Computed values

r2SCAN run on SrCa3Si2 (Pmc21), at 300 K finished: phonon thermal conductivity along the a axis = 1.8 W m⁻¹ K⁻¹, b-direction phonon thermal conductivity kph = 1.6 W m⁻¹ K⁻¹, lattice thermal conductivity along the c axis = 1.7 W m⁻¹ K⁻¹